Simulation summary

## CoCuAl2 (I4/mmm), -1% uniaxial strain along [110]
PBEsol results
cell volume per atom: 12.0 A^3/atom

## NbPt2Se4Te2 (Cm)
rev-vdW-DF2 results
cell volume per atom: 23.2 A^3/atom